## zinc-blende mercury selenide, temperature: 300
scattering in proportion to the density of states in r2SCAN with spin-orbit coupling results
Seebeck coefficient without doping at 300 K, with scattering in proportion to the density of states: -97 μV/K

## tetragonal Ca2AuPb (P4/mmm)
r2SCAN results
density: 7.61 g/cm³
energy above competing phases: -3 meV/atom
cohesive energy: 3.36 eV/atom
states at Fermi level: 0.41 per eV per atom